Calculated properties

| Formula | Symmetry | Case | Functional | Remark | Result |
|---|---|---|---|---|---|
| atomic F on Si-terminated TaSi₂(101̄2) with 15.7 F per nm² preadsorbed | - | slab area 1.53 × 10⁻¹⁴ cm² per cell | rev-vdW-DF2 | the surface itself rearranges; the layer rearranges into a higher form than its reference, and a lower one may exist; the layer has a lower arrangement that the search missed; the search may have missed a lower arrangement of the layer; may include a further rebuilding of the surface | net Bader charge on the adsorbate -0.84 e; work function change on adsorption -0.29 eV; highest harmonic wavenumber of the adsorbate 686 cm-1 |
| non-crystalline In-Zn oxide of metal composition In:Zn = 1:2 | - | O atom (bonded to 2 In and 2 Zn at 2.00 to 2.22 Å) (the higher in coupling of 2 such), no defects, quench #7 | LAK on r2SCAN geometries | such values missed their lab check; a learned potential made the glass | quadrupole coupling C_Q of ¹⁷O 2.47 MHz |
| Ti₃SiC₂ | P6₃/mmc | vacancy-mediated Os diffusion, substitutional on the Si site, paired with V_Si | PBEsol on r2SCAN geometries | not checked against measurements; the host rearranges differently round the pair and the lone vacancy | solute-vacancy binding energy (positive if they attract) 0.07 eV |
| fluorinated α-phase Al₂O₃(0001) with 10.2 F per square nanometre | - | ligand transfer F* + Ga(NMe2)3 → NMe2* + GaF(NMe2)2, which hands NMe2 to a top Al atom (originally bonded to 2 O and 2 F), periodic surface cell, 1.37 nm² in area | HSE06-D3(BJ)//r2SCAN+rVV10 | not checked against measurements; the starting site has a lower form | adsorption energy before reaction (negative if bound) -2.30 eV; reaction energy (from the separated reactants to the separated products) -0.01 eV; reaction energy (from the separated reactants to the adsorbed products, before desorption) -1.86 eV; desorption energy of the gaseous product 1.85 eV |